ScInO3 (R-3), (0001) surface, 18.9 Å film
functional: r²SCAN+rVV10
electron affinity χ: 2.89 eV

AgBiIP (11-20) surface (R3m), 8.1-Å-thick slab
functional: PBE
electron affinity χ: 4.14 eV